Task: estimate the PBEsol result for the step edge parallel to [1$\bar{1}$0] between (110) terraces of intermetallic NiAl (space group Pm$\bar{3}$m, no. 221) (for the 13-coordinate Al atom (2.98 Å bond cutoff), (2 2 $\bar{1}$) vicinal model, 5.7 Å terrace width, non-reconstructed one-layer step, energetically preferred edge termination in PBEsol halfway between the chemical potential limits, 7-coordinate Al as its lowest-coordinated atom, aluminum surplus of 0.5 atoms per edge repeat referenced to crystal and terraces).
Answer: z − z$_{bulk}$ (z along the outward normal of the vicinal surface) 0.07 Å and average relative bond-length change Δd/d$_{bulk}$ -0.2 %

Task: estimate the r2SCAN result for a (311) slab of Si (space group Fd$\bar{3}$m, no. 227) (18.0 Å thick slab, relaxed (1×1) surface, cleaved between atomic layers 0.41 Å apart, Si atom 0.76 Å below the topmost atom).
Answer: outward relaxation relative to the bulk-terminated position 0.10 Å, in-plane displacement from the bulk position 0.21 Å, net Bader charge -0.02 e and nearest-neighbor Si-Si distance 2.365 Å

Q: What does r2SCAN give for a (0001) slab of Be (space group P6$_{3}$/mmc, no. 194) (17.8 Å thick slab, relaxed (1×1) surface, cleaved between atomic layers 1.78 Å apart, Be atom 1.84 Å below the topmost atom)?
A: The outward relaxation relative to the bulk-terminated position is 0.05 Å, the in-plane displacement from the bulk position is 0.00 Å and the nearest-neighbor Be-Be distance is 2.234 Å.

Q: What does r2SCAN give for a (10$\bar{1}$0) slab of SiC (space group P6$_{3}$mc, no. 186) (4H polytype, 16.0 Å slab, relaxed in the 1×1 cell, cut between atomic planes 0.89 Å apart, with Si and C outermost on both sides, for the Si atom 0.63 Å below the outermost atom)?
A: The outward relaxation relative to the bulk-terminated position is 0.13 Å, the in-plane displacement from the bulk position is 0.07 Å, the net Bader charge is 2.78 e and the closest Si-C contact is 1.834 Å.

Task: estimate the PBEsol result for a kink in the B step (close-packed, with a triangular microfacet) on the (111) surface of Rh (space group Fm-3m) (unreconstructed, from the vicinal (9 11 5) surface with kinks 6.7 Å apart and terraces 7.7 Å wide, mean over the Rh atoms with 9 neighbours within 3.20 Å).
Answer: z − z$_{bulk}$ (z along the outward normal of the vicinal surface) -0.05 Å, average relative bond-length change Δd/d$_{bulk}$ -0.9 % and centre of the occupied d band (ε$_{d}$ − E$_{F}$) -2.63 eV

Q: What does PBEsol give for the open step along [11-2] on the (111) surface of Al (space group Fm-3m) (unreconstructed, one layer high, from the vicinal (132) surface with terraces 5.7 Å wide, for the Al atom with 11 neighbours within 3.41 Å)?
A: The z − z$_{bulk}$ (z along the outward normal of the vicinal surface) is 0.03 Å and the average relative bond-length change Δd/d$_{bulk}$ is 0.0 %.

Q: What does PBEsol give for a (0001) slab of Co (space group P6$_{3}$/mmc, no. 194) (15.9 Å thick slab, relaxed (1×1) surface cell, cleaved between planes 1.98 Å apart, topmost Co atom)?
A: The outward relaxation relative to the bulk-terminated position is -0.04 Å, the in-plane displacement from the bulk position is 0.00 Å, the net Bader charge is -0.02 e, the nearest-neighbor Co-Co distance is 2.395 Å and the site-resolved magnetic moment is 1.73 μ_B.

Q: What does PBEsol give for the densely packed step exposing a triangular microfacet (step B) on the (111) facet of intermetallic Al$_{3}$Sc (L12 structure, unreconstructed, one layer high, from the vicinal (332) surface with terraces 13.3 Å wide, second lowest-energy edge termination in PBEsol at midway chemical potentials, whose least coordinated atom is Sc with 7 neighbours, with 0.33 more Sc atoms per period than the crystal and its terraces would have, for the Al atom with 7 neighbours within 3.46 Å)?
A: The z − z$_{bulk}$ (z along the outward normal of the vicinal surface) is 0.06 Å and the average relative bond-length change Δd/d$_{bulk}$ is -0.2 %.